Computed values

Compound  Space group  System  Functional  Result
YSc4N4  No. 87  spin-orbit: if heavy  r2SCAN meta-GGA  r2SCAN resistivity of a square wire of width 8 nm at room temperature, including any spin-orbit correction 49.1 micro-ohm cm
Sc6C2O2N  No. 164  spin-orbit: if heavy  r2SCAN meta-GGA  r2SCAN resistivity of a square wire of width 8 nm at room temperature, including any spin-orbit correction 35.9 micro-ohm cm
Sc4GaO  No. 63  -  r2SCAN meta-GGA  r2SCAN resistivity of a square wire of width 8 nm at room temperature, including any spin-orbit correction 103.6 micro-ohm cm; electron transport relaxation time τtr at room temperature (Drude model, r2SCAN, incl. any SOC correction) 8.9 fs; electrical resistivity due to phonon scattering at 77 K in the Ziman approximation, using r2SCAN with any correction for spin-orbit interaction 16.55 micro-ohm cm; unscreened plasma frequency (r2SCAN, spin-orbit corrected where applicable) 2.36 eV; (1/ρ)(dρ/dT) of the phonon-limited resistivity at room temperature in r2SCAN with any SOC correction 0.368 % per K; ρ_max/ρ_min over directions (r2SCAN, SOC-corrected where applicable) 1.85
Sc4BeB3O2  No. 187  spin-orbit: if heavy  r2SCAN meta-GGA  r2SCAN resistivity of a square wire of width 8 nm at room temperature, including any spin-orbit correction 43.6 micro-ohm cm
Fe4GeSi3  Im-3m  spin-orbit: if heavy  r2SCAN meta-GGA  r2SCAN resistivity of a square wire of width 8 nm at room temperature, including any spin-orbit correction 54.1 micro-ohm cm
CaAg2Si2  No. 139  spin-orbit: if heavy  r2SCAN meta-GGA  r2SCAN resistivity of a square wire of width 8 nm at room temperature, including any spin-orbit correction 19.8 micro-ohm cm
Ca4LaN3  R-3m  spin-orbit: if heavy  r2SCAN meta-GGA  r2SCAN resistivity of a square wire of width 8 nm at room temperature, including any spin-orbit correction 29.3 micro-ohm cm
Mo5N4  No. 166  spin-orbit: if heavy  r2SCAN meta-GGA  r2SCAN resistivity of a square wire of width 8 nm at room temperature, including any spin-orbit correction 43.0 micro-ohm cm
Ti2GeN  P63/mmc  spin-orbit: if heavy  r2SCAN meta-GGA  r2SCAN resistivity of a square wire of width 8 nm at room temperature, including any spin-orbit correction 22.9 micro-ohm cm
YB2C2  No. 140  spin-orbit: if heavy  r2SCAN meta-GGA  r2SCAN resistivity of a square wire of width 8 nm at room temperature, including any spin-orbit correction 33.7 micro-ohm cm
Na2AgAl4Si2  No. 129  spin-orbit: if heavy  r2SCAN meta-GGA  r2SCAN resistivity of a square wire of width 8 nm at room temperature, including any spin-orbit correction 38.6 micro-ohm cm
Sc3SiS2  No. 71  spin-orbit: if heavy  r2SCAN meta-GGA  r2SCAN resistivity of a square wire of width 8 nm at room temperature, including any spin-orbit correction 28.2 micro-ohm cm